{"formula": "diamond cubic Si", "sg": "Fd-3m", "case": "Sb on Si's site next to Zn on Si's site, charge 0, spin 1/2, about Cs symmetry, nucleus: Si with 4 Si at 2.35 to 2.36 Å, 3.79 Å from the atom with the most spin, mean of 2 alike, the lower in isotropic coupling's size of 2 such", "xc": "HSE06", "remark": "probably depends on the cell's size; the isotropic part lacks core polarization", "principal ²⁹Si hyperfine value (smallest in size) [MHz]": -2.40, "principal ²⁹Si hyperfine value (middle in size) [MHz]": -2.48, "principal ²⁹Si hyperfine value (largest in size) [MHz]": -9.77}
{"formula": "α-quartz SiO2", "sg": "P3221", "case": "Ge on Si's site next to interstitial F, charge 0, spin 1/2, about C1 symmetry, nucleus: Si with 4 O at 1.60 to 1.67 Å, 1.67 Å from the atom with the most spin", "xc": "HSE06", "remark": "HSE06, which gave the structure, may spread the hole too far; the isotropic part lacks core polarization", "principal ²⁹Si hyperfine value (smallest in size) [MHz]": 24.6, "principal ²⁹Si hyperfine value (middle in size) [MHz]": 26.5, "principal ²⁹Si hyperfine value (largest in size) [MHz]": 27.0}
{"formula": "4H-SiC", "sg": "P63mc", "case": "interstitial B, 4H polytype, charge 0, spin 1/2, about Cs symmetry, nucleus: Si with 3 C at 1.86 to 1.89 Å and 1 B at 1.90 Å, 2.57 Å from the atom with the most spin", "xc": "HSE06", "remark": "this charge is never the stable one; the isotropic part lacks core polarization", "principal ²⁹Si hyperfine value (smallest in size) [MHz]": -138, "principal ²⁹Si hyperfine value (middle in size) [MHz]": -139, "principal ²⁹Si hyperfine value (largest in size) [MHz]": -176}
{"formula": "beta-Si3N4", "sg": "P63/m", "case": "Ti on Si's site next to a vacancy of N, charge -2, spin 1/2, on the N site with 3 Si at a mean 1.74 Å, about Cs symmetry, nucleus: Si with 4 N at 1.67 to 1.76 Å, 3.2 Å from the atom with the most spin, mean of 2 alike", "xc": "HSE06", "remark": "the isotropic part lacks core polarization", "principal ²⁹Si hyperfine value (smallest in size) [MHz]": -6.79, "principal ²⁹Si hyperfine value (middle in size) [MHz]": -6.88, "principal ²⁹Si hyperfine value (largest in size) [MHz]": -8.50}